DFT results

Calculations on the titanium–oxygen complex (Ti_{In}–O_{i}) in bixbyite In2O3 [Ia-3, No. 206] (most stable configuration of each charge state) with r2SCAN (remark: not checked against measurements) yield a lowest of the three principal elastic dipole components, charge -1, Fermi level pinned to the VBM (positive = lattice dilation) of -1.9 eV, a middle of the three eigenvalues of the elastic dipole P, charge state q = -1, Fermi level pinned at the VBM, P > 0 for expansion of 3.3 eV and a largest principal elastic dipole component, q = -1, Fermi level referenced to and set at the VBM (positive sign for lattice dilation) of 7.1 eV.